Calculated properties

formula & symmetry & theory & formation energy [eV per atom] \\
\hline
LiPtH$_2$F$_8$ & No. 2 & r2SCAN+rVV10 & -1.80 \\
NbRuPdPt & Pmmm & r2SCAN & -0.44 \\
Rh2Si & Pnma & r2SCAN & -0.75 \\
Sc$_2$PtGa$_3$ & No. 69 & r2SCAN & -0.88 \\
La$_5$Ag$_2$Sn & No. 140 & r2SCAN & -0.40 \\
KNa2TlI4 & P2/m & r2SCAN+rVV10 & -1.33 \\
Hf$_2$MoPt & No. 225 & r2SCAN & -0.67 \\
LaIr4B4 & P42/n & r2SCAN & -0.64 \\
CuMo$_2$O$_7$ & No. 13 & r2SCAN+U & -1.64 \\
NbVAl$_2$ & No. 123 & r2SCAN & -0.33 \\
ScPdGe & No. 187 & r2SCAN & -0.93 \\
RaPtPoO$_6$ & No. 149 & r2SCAN & -1.33 \\